MgSc<sub>2</sub>Pt<sub>2</sub> (P4/mbm), (100) slab, 14.9 Å thick film / HSE06 hybrid DFT / work function Φ: 3.51 eV
CaZnP (C2/m), (001) slab, 6.3 Å thick film / PBEsol+D3(BJ) / ionization potential (IP): 3.14 eV
TiSiNbGe3 (C2) / rVV10 / average DOS within approximately ±0.2 eV of the Fermi level: 0.333 states/eV per atom
copper disulfide (CuS<sub>2</sub>) (R-3m), S<sub>Cu</sub><sup>0</sup> defect, 24-atom simulation cell, Cu-rich chemical potentials / r2SCAN+D3(BJ) / defect formation energy: 3.07 eV
RuIr3 (C2/m), neutral Ru-on-Ir antisite (site 3 of 3), 32-atom cell, Ir-rich / DFT (PBEsol) / defect formation energy: 0.11 eV
Ta<sub>3</sub>NbMoS<sub>10</sub> (R3m), v<sub>S</sub><sup>0</sup> defect (site 4 of 10), supercell size: 45 atoms, reference: pure elements / rVV10 / defect formation energy: 2.85 eV
Au4In2Sb (P21/m), neutral In vacancy (6-fold site), 28-atom cell, from the pure elements / r2SCAN meta-GGA / defect formation energy: 0.82 eV
ordered Ir<sub>2</sub>Si<sub>0.25</sub>Ge<sub>0.75</sub> (Pm) / r2SCAN+SOC / average DOS within approximately ±0.4 eV of the Fermi level: 0.505 states/eV per atom
diniobium carbide (Nb<sub>2</sub>C) (P-3m1), (10-10) slab, 13.5 Å thick film / DFT (PBEsol) / average DOS within approximately ±0.2 eV of the Fermi level: 0.658 states/eV per atom
Tl2ZrBr6 (C2/m), (001) surface, 12.2 Å film / LAK / electron affinity: 3.85 eV
ε-Fe<sub>5</sub>Al<sub>8</sub>, Ni<sub>Fe</sub> defect (12-fold site), 1-in-10 replacement / r2SCAN meta-GGA / average DOS within approximately ±0.4 eV of the Fermi level: 0.389 states/eV per atom / degree of spin polarisation around E<sub>F</sub>: -36.59 % / total spin moment per cell: 14.76 Bohr magnetons / maximum spin magnetic moment on a single atom: 2.261 Bohr magnetons
W<sub>2</sub>NiCuAl<sub>4</sub> (Pmmm) / r2SCAN meta-GGA / atomic volume: 13.8 Å3/atom
AgHg2GaSe4 (I-42m), Tl substituting for Hg, 1 in 8 / PET-MAD-S 1.6 (machine-learned potential) / substitution energy E<sub>sub</sub>: 0.10 eV
LaSc<sub>2</sub>Ni (P4/mmm), (110) slab, 11.4 Å thick film / mBEEF / computed E<sub>gap</sub>: 0.00 eV
ScNbPt<sub>2</sub>Sn<sub>2</sub> (Pmn2<sub>1</sub>), (100) slab, 4.4 Å thick film / HSE06 hybrid DFT / computed E<sub>gap</sub>: 0.41 eV
CdO (Fm-3m), Bi substituting for Cd, 1 in 16 / r2SCAN meta-GGA / cell parameter a: 4.747 Å / average distance from the dopant site to its 6 nearest neighbors: 2.385 Å / atomic volume change ΔΩ/Ω<sub>0</sub>: 2.614 %
Sr<sub>2</sub>TiO<sub>3</sub>F<sub>2</sub> (P4/nmm), (100) slab, 9.4 Å thick film / BEEF-vdW / ionization potential (IP): 5.57 eV
ordered CdS<sub>0.2</sub>Se<sub>0.8</sub> (C2/m) / DFT (PBEsol) / ΔH<sub>f</sub>: -0.48 eV per atom
Sr<sub>3</sub>PbO<sub>5</sub> (P-43m) / DFT (PBEsol) / atomic volume: 18.3 Å3/atom
Pb5Sn2Se2Te5 (Cm), Ga substituting for Pb (site 5 of 5), 1 in 15 / DFT (PBEsol) / substitution energy E<sub>sub</sub>: 0.74 eV
21R-SiC (R3m), Sn substituting for Si (site 1 of 7), 14.3% Sn / evGW@r2SCAN / computed widest band gap in the vicinity of the Fermi level: 1.474 eV / computed energy of the lowest unoccupied state relative to the highest occupied state: 1.474 eV; vs experiment: undoped SiC (21R, R3m): band gap 2.86 eV (exciton energy gap, at 4.2 or 6 K)
MoFe2Pt3 (P4/mmm) / r2SCAN meta-GGA / bulk modulus B: 239 GPa
Cd<sub>3</sub>Zn<sub>3</sub>Se<sub>5</sub>Te (Cm), v<sub>Se</sub><sup>0</sup> defect (site 5 of 5), supercell size: 36 atoms, reference: pure elements / HSE06 hybrid DFT (remark: doubtful: it includes the strain energy of another functional's geometry) / defect formation energy: 2.73 eV
Sc<sub>6</sub>In<sub>2</sub>O (Fm-3m), (111) slab, 20.5 Å thick film / SG4 / work function Φ: 3.79 eV
LaRhAsF (P4/nmm) / DFT-LDA (remark: doubtful: it includes the strain energy of another functional's geometry) / ΔH<sub>f</sub>: -2.13 eV per atom
Rb<sub>2</sub>ScInBr<sub>6</sub> (R-3), In<sub>i</sub><sup>0</sup> defect, supercell size: 30 atoms, reference: pure elements / DFT (PBEsol) / defect formation energy: 1.77 eV
AsNbO4 (P-1), neutral Nb interstitial, 36-atom cell / r2SCAN+D3(BJ) / total spin moment per cell: 1 Bohr magnetons / maximum spin magnetic moment on a single atom: 0.532 Bohr magnetons
BaPdSn<sub>3</sub> (I4mm) / r2SCAN meta-GGA / average DOS within approximately ±0.4 eV of the Fermi level: 0.335 states/eV per atom
FeMnAl2 (P4/mmm) / r2SCAN+rVV10 (remark: doubtful: it relaxed to a cell whose proportions differ from the given one's by over 8%) / average DOS within approximately ±0.4 eV of the Fermi level: 0.649 states/eV per atom / degree of spin polarisation around E<sub>F</sub>: -50.42 % / maximum spin magnetic moment on a single atom: 3.355 Bohr magnetons
CdHg<sub>2</sub>S<sub>3</sub> (C2), Cu<sub>i</sub><sup>0</sup> defect, supercell size: 24 atoms, reference: pure elements / r2SCAN+SOC (remark: doubtful: it includes the strain energy of another functional's geometry) / defect formation energy: 1.46 eV
InGaAlAs3 (P3m1), (11-20) surface, 6.2 Å film / HSE06 hybrid DFT / computed smallest valence-to-conduction band gap at the same k-point: 1.258 eV
ordered Ta<sub>0.5</sub>Nb<sub>0.5</sub>WCo<sub>6</sub> (Fmm2) / DFT (PBEsol) / ΔH<sub>f</sub>: -0.15 eV per atom